| Formula | Space group | Theory | Largest persistent d-electron local moment in the paramagnet [Bohr magnetons] | max. d-shell μ_inst [Bohr magnetons] | Quasiparticle mass enhancement |
|---|---|---|---|---|---|
| VTaCN | P-3m1 | PBEsol+DMFT | 0.495 | 1.814 | 1.472 |
| Ti₃ZrHf₂N₆ | C2/m | PBEsol+DMFT | 0.122 | 1.440 | 1.155 |